DFT results

Compound; Space group; System; Method; Remark; ΔHf [eV/atom]; observed
U3Si; I4/mmm; input structure in space group C2/m; PET-OMat-S (machine-learned potential); -; -0.26; U3Si (I4/mcm): formation enthalpy -22 kcal/mol (298 K)
ordered NbWS3.5Se0.5; P3m1; -; r2SCAN+rVV10; doubtful: it includes the strain energy of another functional's geometry; -1.06; -
Sb2Se2S; R3m; -; RPA@r2SCAN; doubtful: it includes the strain energy of another functional's geometry; -0.25; -
Pb2Ir; C2/m; -; MACE-MPA-0 (machine-learned potential); -; 0.16; -